Computed values

## LiGdOSe (P4/nmm)
r2SCAN shifted to the HSE06 gap results
refractive index at 589 nm (across c): 2.41
refractive index at 589 nm (along c): 2.30

## CaGeSiO5 (C2/c)
r2SCAN shifted to the HSE06 gap results
refractive index at 589 nm (along a): 1.76
refractive index at 589 nm (perpendicular to the ab plane): 1.77
refractive index at 589 nm (along b): 1.79

## RbMnPuSe3 (P2_1/m)
r2SCAN+rVV10 shifted to the HSE06 gap results
refractive index at 589 nm (at 34° from a): 2.12
refractive index at 589 nm (at 51° from c): 2.46
refractive index at 589 nm (along b): 2.47

## C2H9N9O (P-1)
r2SCAN+rVV10 shifted to the HSE06 gap results
refractive index at 589 nm (at 23° from b): 1.61
refractive index at 589 nm (at 41° from a): 1.70
refractive index at 589 nm (at 20° from c): 1.80